Q: What does PET-MAD-S 1.6 (machine-learned potential) give for Sn substituting for Ge (next to 6 Cu and 3 Rh) in CuRhGe (P-62m) (1 in 9) (remark: doubtful: it relaxed to a cell whose proportions differ from the given one's by over 8%)?
A: The substitution energy E$_{sub}$ is 0.58 eV.

Q: What does PBEsol+D3 give for Si$_{\mathrm{Ga}}$ (site 2 of 3) in Ga$_{7}$AlAs$_{8}$ (gallium aluminum arsenide) (No. 42) (1 in 14) (remark: doubtful: it includes the strain energy of another functional's geometry)?
A: The substitution energy E$_{sub}$ is 1.11 eV.

Task: estimate the DFT-PBEsol result for N$_{\mathrm{O}}$ in Lu$_{2}$O$_{3}$ (lutetium oxide) (No. 167) (1 in 18).
Answer: substitution energy E$_{sub}$ 5.52 eV

Task: estimate the MACE-MPA-0 (machine-learned potential) result for In substituting for Ag in DyAgCu4 (F-43m) (1 in 4).
Answer: substitution energy E$_{sub}$ -0.21 eV